{"formula": "CaZn2P2", "sg": "P-3m1, trigonal", "case": "(10-11) facet, d_slab = 12.3 Å", "xc": "DFT (r2SCAN)", "electron affinity [eV]": 3.77}
{"formula": "Sn3Ge3S4Se8", "case": "ultrathin sheet", "xc": "r2SCAN+D3(BJ)", "electron affinity [eV]": 5.50}
{"formula": "ordered PbS0.6Se0.4", "sg": "C2/m, monoclinic", "case": "(110) facet, d_slab = 8.0 Å", "xc": "DFT (PBEsol)", "electron affinity [eV]": 3.75}
{"formula": "AuHS", "sg": "Aem2, orthorhombic", "case": "ultrathin sheet, 3L", "xc": "DFT (LDA)", "electron affinity [eV]": 3.09}
{"formula": "MgHgZn2Te4", "sg": "P3m1, trigonal", "case": "(11-20) facet, d_slab = 6.6 Å", "xc": "DFT (r2SCAN)", "electron affinity [eV]": 3.47}
{"formula": "InAl3P3Sb", "sg": "R3m", "case": "(11-20) surface, 10.1 Å film", "xc": "DFT (LDA)", "electron affinity [eV]": 4.65}
{"formula": "Ca2MnBr6", "case": "sulfur incorporated on the bromine sublattice (S(Br)) (next to 2 Ca and 1 Mn) in a sheet, 1 out of 18", "xc": "DFT (r2SCAN)", "remark": "doubtful", "electron affinity [eV]": 5.90}
{"formula": "ZnPS3", "sg": "P-1", "case": "sheet, 1 layer", "xc": "rVV10", "electron affinity [eV]": 3.74}
{"formula": "MgCdZn2Se4", "sg": "Cm, monoclinic", "case": "(010) facet, d_slab = 4.1 Å", "xc": "hybrid DFT (HSE06)", "electron affinity [eV]": 3.19}
{"formula": "BaGeP2", "sg": "I-42d, tetragonal", "case": "(110) facet, d_slab = 10.2 Å", "xc": "HISS", "electron affinity [eV]": 2.71}
{"formula": "Pb2SnSTe2", "sg": "P-3m1, trigonal", "case": "(11-20) facet, d_slab = 8.8 Å", "xc": "vdW-DF2", "electron affinity [eV]": 3.76}
{"formula": "Mg5CdS6", "case": "thin film exposing the (010) face, approximately 11 Å thick, {110} in cubic notation, with tellurium replacing the outermost sulfur", "xc": "DFT (r2SCAN)", "electron affinity [eV]": 3.89}
{"formula": "CsNaTe", "sg": "P4/nmm, tetragonal", "case": "(100) facet, d_slab = 13.1 Å", "xc": "r2SCAN+D4", "electron affinity [eV]": 1.66}
{"formula": "NaLiTe", "sg": "P4/nmm, tetragonal", "case": "(100) facet, d_slab = 9.0 Å", "xc": "r2SCAN+rVV10", "electron affinity [eV]": 2.20}
{"formula": "K2CdCl4", "sg": "C2/m, monoclinic", "case": "(100) facet, d_slab = 17.2 Å", "xc": "hybrid DFT (HSE06)", "electron affinity [eV]": 1.94}
{"formula": "In2AsSb", "sg": "Pmc21", "case": "(110) surface, 3.9 Å film", "xc": "hybrid DFT (HSE06)", "electron affinity [eV]": 3.43}
{"formula": "Cd2ZnSSe2", "sg": "Cmc21, orthorhombic", "case": "(110) facet, d_slab = 18.6 Å", "xc": "DFT (LDA)", "electron affinity [eV]": 4.99}
{"formula": "Tl2HgBr4", "sg": "C2/m, monoclinic", "case": "(001) facet, d_slab = 7.7 Å", "xc": "TASK", "electron affinity [eV]": 2.72}
{"formula": "Mo2S2SeTe", "case": "arsenic incorporated on the sulfur sublattice (As(S)) (site 2 of 2) in a sheet, x_As = 12.5%", "xc": "r2SCAN+rVV10", "remark": "doubtful", "electron affinity [eV]": 5.03}
{"formula": "Ba2Zn2O2SeTe", "sg": "P3m1, trigonal", "case": "(11-20) facet, d_slab = 4.2 Å", "xc": "HISS+SOC", "electron affinity [eV]": 1.49}
{"formula": "Y3Sc2AlN6", "sg": "C2/m", "case": "(010) surface, 4.9 Å film", "xc": "hybrid DFT (HSE06)", "electron affinity [eV]": 2.46}
{"formula": "AgHg2BSe4", "sg": "I-4", "case": "(100) surface, 11.5 Å film", "xc": "hybrid DFT (HSE06)", "electron affinity [eV]": 4.79}
{"formula": "rubidium pentafluoroantimonate", "sg": "Cmcm, orthorhombic", "case": "(001) facet, d_slab = 6.8 Å", "xc": "DFT (PBEsol)", "electron affinity [eV]": 1.44}
{"formula": "ordered Hf0.5Ti0.5S2", "case": "ultrathin sheet", "xc": "r2SCAN+D3(BJ)-ATM", "electron affinity [eV]": 5.69}
{"formula": "NaYTl2Cl6", "sg": "R-3, rhombohedral", "case": "(11-20) facet, d_slab = 3.8 Å", "xc": "hybrid DFT (HSE06)", "electron affinity [eV]": 3.02}
{"formula": "Cd2SiO4", "sg": "Fddd", "case": "(001) surface, 8.9 Å film", "xc": "hybrid DFT (HSE06)", "electron affinity [eV]": 4.80}
{"formula": "Tl2CdGeSe4", "sg": "I-42m, tetragonal", "case": "(001) facet, d_slab = 13.4 Å", "xc": "DFT (r2SCAN)", "electron affinity [eV]": 5.43}
{"formula": "KHO", "sg": "P21/c", "case": "(010) surface, 9.8 Å film", "xc": "DFT (PBEsol)", "electron affinity [eV]": 1.01}
{"formula": "Mg2Cd3Se2Te3", "sg": "Cm, monoclinic", "case": "(010) facet, d_slab = 6.7 Å", "xc": "DFT (r2SCAN)", "electron affinity [eV]": 3.46}
{"formula": "Nb3AsP2", "sg": "Fdd2, orthorhombic", "case": "(010) facet, d_slab = 14.3 Å", "xc": "DFT (r2SCAN)", "electron affinity [eV]": 3.91}
{"formula": "NiBi2F8", "case": "lead incorporated on the bismuth sublattice (Pb(Bi)) in a sheet, 1 out of 6", "xc": "LDA+U", "remark": "not the ground state", "electron affinity [eV]": 7.99}
{"formula": "ZrSn4S2Se8", "sg": "Cm, monoclinic", "case": "ultrathin sheet, 1 layer thick", "xc": "rVV10", "electron affinity [eV]": 5.82}